Computed values

With GGA-PBEsol, we obtain for monoclinic ordered Ga1.5Al0.5NP (#8) ([010], [100] shear strain component = +1.5%) a density of electronic states g(E) within roughly 0.2 eV on either side of the Fermi level of 0.084 states/eV per atom, a strain-induced change in total energy of 0.500 meV atom⁻¹ and a τ of 0.692 GPa.

Calculations on CSi3 (R3m) with GGA-PBE yield a density of electronic states g(E) within roughly 0.2 eV on either side of the Fermi level of 0.190 states/eV per atom and a ⟨vF⟩ of 6.524 10⁵ m/s.

Calculations on tetragonal WIrO6 (#123) (ε = +2.4% along [001], all other strain components zero) with r2SCAN meta-GGA yield a density of electronic states g(E) within roughly 0.2 eV on either side of the Fermi level of 0.410 states/eV per atom, a strain-induced change in total energy of 13.02 meV atom⁻¹ and a σ (uniaxial, tension positive) of 12.58 GPa.

Calculations on rhombohedral VAlO3 (#155) with PBEsol+U (remark: doubtful: the cell isn't fully relaxed) yield a density of electronic states g(E) within roughly 0.2 eV on either side of the Fermi level of 0.556 states/eV per atom, a spin polarization ratio near the Fermi energy of 100 % and a maximum atom-resolved spin moment of 1.941 μB.